Simulation summary

BN in F-43m, cubic, magnesium-carbon pair (Mg(B)–C(B)), charge -1, spin 1/2, about C1 symmetry, nucleus: Mg with 4 N at 1.82 to 1.84 Å, part of the defect, 2.61 Å from the atom with the most spin / HSE (remark: this charge is never the stable one) / quadrupole coupling eQVzz/h of ²⁵Mg -4.48 MHz / field-gradient asymmetry η 0.20 / net spin on the atom (in its Voronoi cell) 0.005 electrons / net s spin on the atom (in its PAW sphere) 0.001 electrons / net p spin on the atom (in its PAW sphere) 0.002 electrons / net d spin on the atom (in its PAW sphere) 0.001 electrons
α-Al2O3 in R-3c, rhombohedral, zinc-magnesium pair (Zn(Al)–Mg(Al)), charge +1, spin 3/2, about C1 symmetry, nucleus: Mg with 6 O at 1.93 to 2.33 Å, part of the defect, 2.33 Å from the atom with the most spin / r2SCAN on HSE06 geometries / quadrupole coupling eQVzz/h of ²⁵Mg 11.4 MHz / net spin on the atom (in its Voronoi cell) 0.004 electrons